Simulation summary

Crystal & Method & Remark & Reaction energy for dissociation at 0 K [eV] \\
\hline
gas-phase dissociation ZnCl(OEt)⁺ → ZnCl⁺ + OEt & ωB97M-V//ωB97X-D3(BJ) & not checked against measurements; a structure keeps a stray imaginary mode & 2.84 \\
the gas-phase dissociation NiHCl⁺ (rearranged) → NiH + Cl⁺ & ωB97M-V//ωB97X-D3(BJ) & not checked against measurements & 8.23 \\
gas-phase dissociation SnMeF2⁻ → SnF2⁻ + CH3 & ωB97M-V//ωB97X-D3(BJ) & not checked against measurements & 2.56 \\
gas-phase dissociation SbHMe⁻ → SbH + CH3⁻ & ωB97M-V//ωB97X-D3(BJ) & not checked against measurements & 3.24 \\